First-principles data

r²SCAN predicts that CaMg₄Sn₅ (P4/mmm) has a mean atomic volume of 25 Å3/atom.